We ran optPBE-vdW on ScFe2AlO6 in P4/mmm, tetragonal and found that its net magnetization is 0.50 μ_B/atom.
We ran DFT-LDA on iron chromium sulfide (FeCr2S4) in Fd-3m, cubic and found that its net magnetization is 0.29 μ_B/atom. When it is measured, the saturation moment per atom is 0.214 μB (spinel).
We ran r²SCAN on Fe5Pt4Mn in P4/mmm, tetragonal and found that its net magnetization is 1.99 μ_B/atom.
We ran GGA-PBEsol on Ca2VO4 in I-42d (spins alternating (001) planes) and found that its net magnetization is 0.00 μ_B/atom.
We ran LDA (VWN) on anti-ThCr2Si2-type Gd2BiO2 and found that its net magnetization is 2.79 μ_B/atom.
We ran DFT-LDA on Fe4CoPd2Ni in I4/mmm, tetragonal (+2.4% isotropic strain within the (001) plane) and found that its net magnetization is 1.69 μ_B/atom.
When Hf2CrSi2 in C2/m, monoclinic (ferromagnetically ordered) is calculated with r²SCAN, the net magnetization is 0.36 μ_B/atom.
We ran DFT-LDA on H4MnO2Cl2 in C2/m, monoclinic (remark: not the ground state) and found that its net magnetization is 0.56 μ_B/atom.
When Ta3Nb2CrC6 in P3m1 (-4.5% uniaxial strain along [1-100]) is calculated with PBEsol+SOC, the net magnetization is 0.12 μ_B/atom.
When TiTa3Co7Cu in P3m1, trigonal is calculated with r²SCAN, the net magnetization is 0.72 μ_B/atom.
We ran rev-vdW-DF2 on Fe5Sn4Si in P4/mmm, tetragonal and found that its net magnetization is 0.04 μ_B/atom.
When Np2Te5 in P42/nmc, tetragonal (uniaxially strained by +1% along [110]) is calculated with r²SCAN, the net magnetization is 0.99 μ_B/atom.
We ran r2SCAN+rVV10 on Ta2MnPd9 in I4/mmm, tetragonal (uniaxially strained by -2.4% along [100]) (remark: not the ground state) and found that its net magnetization is 0.42 μ_B/atom.
We ran rVV10 on Hf4NbVSe6Te6 in P1, triclinic (remark: doubtful) and found that its net magnetization is 0.11 μ_B/atom.
When Zr4FeN2 in Cmcm, orthorhombic (ferromagnetically ordered) is calculated with r²SCAN, the net magnetization is 0.11 μ_B/atom.
When Mn2PtPdNi2 in P4/mmm, tetragonal (pressurized to 4 GPa) is calculated with GGA-PBEsol, the net magnetization is 1.49 μ_B/atom.
When NiCo6Ge in P-6m2, hexagonal is calculated with DFT-LDA, the net magnetization is 1.07 μ_B/atom.
We ran GGA-PBEsol on Co2RuNi2Al5 in P4mm, tetragonal (uniaxially strained by -1.5% along [001]) and found that its net magnetization is 0.02 μ_B/atom.
We ran r²SCAN on Gd4BiSbN4 in P4/mmm, tetragonal and found that its net magnetization is 2.46 μ_B/atom.
We ran r²SCAN on Mn4GaAlN2 in P-6m2, hexagonal and found that its net magnetization is 1.49 μ_B/atom.
When Fe3Pd in Pmmn, orthorhombic is calculated with HSEsol, the net magnetization is 2.41 μ_B/atom.
We ran r²SCAN on Cu5CoAl4 in P4/mmm, tetragonal (remark: doubtful: it relaxed to a cell whose proportions differ from the given one's by over 8%) and found that its net magnetization is 0.17 μ_B/atom.
We ran DFT-LDA on Zr5CrN6 in C2/m, monoclinic (remark: not the ground state) and found that its net magnetization is 0.22 μ_B/atom.
We ran r2SCAN-L on CrAu6In in P4/mmm, tetragonal (spins antiparallel between neighbouring (001) planes) and found that its net magnetization is 0.00 μ_B/atom.